Simulation summary

Crystal, System, Method, Remark, Smallest-magnitude principal value of the ¹⁷⁷Hf hyperfine tensor [MHz], ¹⁷⁷Hf HFC principal value Aii (second largest in magnitude) [MHz], ¹⁷⁷Hf A-tensor eigenvalue of largest magnitude [MHz]
monoclinic HfO2, "nearest-neighbor F_{O}–F_{i} pair, charge -1, spin 1/2, on the O site with 3 Hf at a mean 2.08 Å, about C1 symmetry, nucleus: Hf with 7 O at 2.04 to 2.21 Å, 4.06 Å from the atom with the most spin", hybrid DFT (HSE06), "hardly checked against measurements for such a metal; the orbital term is left out, and may be large; the isotropic part lacks core polarization", 19.8, 21.6, 22.6